Simulation summary

DFT (PBEsol) predicts that Al2In2NP2As [Pm, No. 6] has an isotropic aggregate V_P of 5.473 km/s, a transverse wave speed c_T in a polycrystalline solid of 2.914 km/s and a Debye temperature Θ_D from the average sound velocity of 354.8 K.
DFT (PBEsol) predicts that PoAlGaS4 [I-4, No. 82] has an isotropic aggregate V_P of 3.351 km/s, a transverse wave speed c_T in a polycrystalline solid of 2.188 km/s and a Debye temperature Θ_D from the average sound velocity of 250.2 K.
DFT (PBEsol) predicts that In3BP3Sb [Amm2, No. 38] has an isotropic aggregate V_P of 4.822 km/s, a transverse wave speed c_T in a polycrystalline solid of 2.665 km/s and a Debye temperature Θ_D from the average sound velocity of 309.4 K.
PET-OMat-S (machine-learned potential) gives HfAuCoZn [F-43m] (remark: not the ground state) an isotropic aggregate V_P of 3.613 km/s, a transverse wave speed c_T in a polycrystalline solid of 1.266 km/s and a Debye temperature Θ_D from the average sound velocity of 169.9 K.
DFT (PBEsol) gives MgZn5O6 [P31m] an isotropic aggregate V_P of 6.113 km/s, a transverse wave speed c_T in a polycrystalline solid of 2.789 km/s and a Debye temperature Θ_D from the average sound velocity of 410.5 K.
DFT (PBEsol) predicts that ordered Zr1.5Ti0.5N [Amm2, No. 38] has an isotropic aggregate V_P of 7.107 km/s, a transverse wave speed c_T in a polycrystalline solid of 3.977 km/s and a Debye temperature Θ_D from the average sound velocity of 536.9 K.
PET-MAD-S 1.6 (machine-learned potential) gives MgTiAuAg [F-43m] an isotropic aggregate V_P of 3.888 km/s, a transverse wave speed c_T in a polycrystalline solid of 1.921 km/s and a Debye temperature Θ_D from the average sound velocity of 248.3 K.
DFT (PBEsol) gives MgNi2In [P4/mmm, No. 123] an isotropic aggregate V_P of 4.882 km/s, a transverse wave speed c_T in a polycrystalline solid of 2.402 km/s and a Debye temperature Θ_D from the average sound velocity of 331.4 K.
rVV10 predicts that Ag4Br2I5Cl [Cm, No. 8] has an isotropic aggregate V_P of 2.396 km/s, a transverse wave speed c_T in a polycrystalline solid of 1.112 km/s and a Debye temperature Θ_D from the average sound velocity of 117.6 K.
DFT (PBEsol) gives InGaAl3As5 [Imm2] an isotropic aggregate V_P of 5.129 km/s, a transverse wave speed c_T in a polycrystalline solid of 2.875 km/s and a Debye temperature Θ_D from the average sound velocity of 330.9 K.
DFT (PBEsol) gives ordered Sn0.2Ge0.7Si0.1 [P1, No. 1] an isotropic aggregate V_P of 4.734 km/s, a transverse wave speed c_T in a polycrystalline solid of 2.805 km/s and a Debye temperature Θ_D from the average sound velocity of 317.9 K.
HISS predicts that AlGa3C2O2 [Fmm2, No. 42] has an isotropic aggregate V_P of 7.632 km/s, a transverse wave speed c_T in a polycrystalline solid of 4.414 km/s and a Debye temperature Θ_D from the average sound velocity of 643.1 K.